Calculations on O-site H (H_O) in a low-density amorphous InGaZnO₄ model (5.53 g/cm³) (H sitting 1.55 Å from the Ga it is bonded to, first O neighbour of H at 2.60 Å, defect in the -1 charge state) with r2SCAN (remark: a learned potential made the glass; this method's wavenumbers just missed their lab check) yield an ω_max of H (harmonic) of 1940 cm⁻¹ and a Bader charge of H of -0.39 e. With r2SCAN, we obtain for an O vacancy holding one H in amorphous In-Ga oxide (In:Ga = 1:2) (-1 charge state, H–Ga and H–In bond lengths 1.53 and 2.26 Å, shortest H···O distance 2.44 Å) (remark: a learned potential made the glass; this method's wavenumbers just missed their lab check) an ω_max of H (harmonic) of 1943 cm⁻¹ and a Bader charge of H of -0.42 e. Calculations on interstitial H in non-crystalline Sn-Zn oxide of metal ratio Sn:Zn = 1:2 (charge -1, H coordinated by 2 Zn (1.64 Å, 1.67 Å), nearest-neighbour O of H at 2.64 Å) with r2SCAN (remark: a learned potential made the glass; this method's wavenumbers just missed their lab check) yield an ω_max of H (harmonic) of 1601 cm⁻¹ and a Bader charge of H of -0.40 e. With r2SCAN, we obtain for an O vacancy holding one H in amorphous In-Sn oxide (In:Sn = 9:1) (charge +1, H coordinated by 2 In (1.94 Å, 2.26 Å), nearest-neighbour O of H at 2.61 Å) (remark: a learned potential made the glass; this method's wavenumbers just missed their lab check) an ω_max of H (harmonic) of 1148 cm⁻¹ and a Bader charge of H of -0.50 e. With r2SCAN, we obtain for an O vacancy holding one H in amorphous In-Si oxide (In:Si = 5:1) (charge -1, H coordinated by 2 In (1.74 Å, 2.20 Å), nearest-neighbour O of H at 2.76 Å) (remark: a learned potential made the glass; this method's wavenumbers just missed their lab check) an ω_max of H (harmonic) of 1683 cm⁻¹ and a Bader charge of H of -0.40 e. Calculations on interstitial H in non-crystalline In-Zn oxide of metal ratio In:Zn = 1:5 (charge -1, with H bonded to Zn at 1.63 Å, In at 1.88 Å, Zn at 2.18 Å, and 2.56 Å from the nearest O) with r2SCAN (remark: a learned potential made the glass; this method's wavenumbers just missed their lab check) yield an ω_max of H (harmonic) of 1748 cm⁻¹ and a Bader charge of H of -0.45 e. Calculations on interstitial H in amorphous Ga2O3 (charge -1, with H bonded to Ga at 1.64 Å, Ga at 1.65 Å, and 2.19 Å from the nearest O) with r2SCAN (remark: a learned potential made the glass; this method's wavenumbers just missed their lab check) yield an ω_max of H (harmonic) of 2008 cm⁻¹ and a Bader charge of H of -0.48 e. With r2SCAN, we obtain for single hydrogen atom at an oxygen vacancy site in amorphous In-Ga-Zn oxide, cation ratio In:Ga:Zn = 5:1:6 (+1 charge state, H–Zn and H–In bond lengths 1.75 and 1.89 Å, shortest H···O distance 2.82 Å) (remark: a learned potential made the glass; this method's wavenumbers just missed their lab check) an ω_max of H (harmonic) of 1400 cm⁻¹ and a Bader charge of H of -0.43 e. With r2SCAN, we obtain for H interstitial in amorphous In-Ga-Zn-O (In:Ga:Zn = 4:1:1) (charge -1, H coordinated by 2 In (1.91 Å, 2.04 Å), nearest-neighbour O of H at 2.58 Å) (remark: a learned potential made the glass; this method's wavenumbers just missed their lab check) an ω_max of H (harmonic) of 1167 cm⁻¹ and a Bader charge of H of -0.46 e. With r2SCAN, we obtain for an O vacancy holding one H in amorphous Ga-Zn oxide (Ga:Zn = 5:1) (-1 charge state, H–Zn and H–Ga bond lengths 1.64 and 1.76 Å, shortest H···O distance 2.29 Å) (remark: a learned potential made the glass; this method's wavenumbers just missed their lab check) an ω_max of H (harmonic) of 1747 cm⁻¹ and a Bader charge of H of -0.47 e. Calculations on H interstitial in amorphous In-Ga-Zn-O (In:Ga:Zn = 3:2:1) (-1 charge state, H–In and H–Ga bond lengths 1.79 and 1.91 Å, shortest H···O distance 2.29 Å) with r2SCAN (remark: a learned potential made the glass; this method's wavenumbers just missed their lab check) yield an ω_max of H (harmonic) of 1588 cm⁻¹ and a Bader charge of H of -0.44 e. With r2SCAN, we obtain for single hydrogen atom at an oxygen vacancy site in amorphous In-Ga-Zn oxide, cation ratio In:Ga:Zn = 2:1:3 (+1 charge state, H–Zn and H–In bond lengths 1.73 and 2.41 Å, shortest H···O distance 2.80 Å) (remark: a learned potential made the glass; this method's wavenumbers just missed their lab check) an ω_max of H (harmonic) of 1070 cm⁻¹ and a Bader charge of H of -0.48 e. Calculations on interstitial H in non-crystalline In-Zn oxide of metal ratio In:Zn = 1:3 (charge -1, H coordinated by 2 Zn (1.61 Å, 1.92 Å), nearest-neighbour O of H at 2.67 Å) with r2SCAN (remark: a learned potential made the glass; this method's wavenumbers just missed their lab check) yield an ω_max of H (harmonic) of 1554 cm⁻¹ and a Bader charge of H of -0.43 e. Calculations on single hydrogen atom at an oxygen vacancy site in amorphous In-Ga-Zn oxide, cation ratio In:Ga:Zn = 1:1:2 (charge +1, H coordinated by 2 Zn (1.66 Å, 1.67 Å), nearest-neighbour O of H at 2.69 Å) with r2SCAN (remark: a learned potential made the glass; this method's wavenumbers just missed their lab check) yield an ω_max of H (harmonic) of 1538 cm⁻¹ and a Bader charge of H of -0.41 e. Calculations on interstitial H in non-crystalline In-Zn oxide of metal ratio In:Zn = 1:1 (net charge -1, bond lengths: H-Zn 1.77/1.89 Å, H-In 2.03 Å, closest H-O contact: 2.57 Å) with r2SCAN (remark: a learned potential made the glass; this method's wavenumbers just missed their lab check) yield an ω_max of H (harmonic) of 1422 cm⁻¹ and a Bader charge of H of -0.50 e. With r2SCAN, we obtain for H interstitial in amorphous In-Ga-Zn-O (In:Ga:Zn = 2:2:1) (-1 charge state, H–Ga and H–Zn bond lengths 1.66 and 1.81 Å, shortest H···O distance 2.34 Å) (remark: a learned potential made the glass; this method's wavenumbers just missed their lab check) an ω_max of H (harmonic) of 1509 cm⁻¹ and a Bader charge of H of -0.43 e.